Simulation summary

When elemental ruthenium (space group Fm-3m) (sheared along [11-2] on the (111) plane with hydrostatic pressure held at 8 GPa, remaining stresses relaxed, stress and strain referenced to the hydrostatically compressed crystal) is calculated with r²SCAN, the distance between the Ru-Ru neighbours that the load stretches most (at 0% shear strain) is 2.656 Å, the distance between the Ru-Ru neighbours that the load stretches most (at 1.4% shear strain) is 2.672 Å, the distance between the Ru-Ru neighbours that the load stretches most (at 3.5% shear strain) is 2.697 Å and the distance between the Ru-Ru neighbours that the load stretches most (at 7% shear strain) is 2.741 Å.